rMGGAC gives Al replacing Si in lithium platinum silicide Li₄Pt₃Si [R32] (1 in every 4 substituted) an electronic density of states near the Fermi level (within about 0.4 eV) of 0.251 states/eV per atom.
r2SCAN-L predicts that intermetallic ZrPt₂Ag [I4/mmm] has an electronic density of states near the Fermi level (within about 0.4 eV) of 0.367 states/eV per atom.
r2SCAN gives Ca replacing Cr (12-fold site) in chromium carbide Cr₂₃C₆ [Fm-3m] (1 in every 23 substituted) an electronic density of states near the Fermi level (within about 0.4 eV) of 0.772 states/eV per atom.
HSE12 gives epsilon-FeSi-type nickel monosilicide an electronic density of states near the Fermi level (within about 0.4 eV) of 0.223 states/eV per atom.